The (100) surface of K2CaBr4 (C2/m) (18.3 Å film) was studied in PBEsol, where its theoretical smallest valence-to-conduction band gap at the same k-point equals 4.240 eV.
A (100)-oriented surface of CdSe (P42/mnm) (thickness t = 11.1 Å) was studied in r²SCAN, where its theoretical smallest valence-to-conduction band gap at the same k-point equals 1.648 eV. Experiment gives bulk CdSe (hexagonal, P63mc) a band gap of 1.74 eV.
A (101)-oriented surface of AuGaSe2 (P42/m) (thickness t = 13.2 Å) was studied in r²SCAN, where its theoretical smallest valence-to-conduction band gap at the same k-point equals 2.267 eV.
A (101)-oriented surface of KGaPo2 (I4/mcm) (thickness t = 8.2 Å) was studied in MS1, where its theoretical smallest valence-to-conduction band gap at the same k-point equals 1.375 eV.